First-principles data

SiSI$_{2}$ in C2/m
functional: rVV10
avg. 1NN shell distance (I site): 2.798 angstrom